Simulation summary

compound; system; theory; remark; quadrupole coupling C_Q of ¹⁷O [MHz]; field-gradient asymmetry η
low-density amorphous InGaZnO4 (5.53 g/cm³); O atom (bonded to 2 Ga and 1 Zn at 1.82 to 1.94 Å), pristine, quenched model 1; r2SCAN; "such values missed their lab check; a learned potential made the glass"; 4.74; 0.25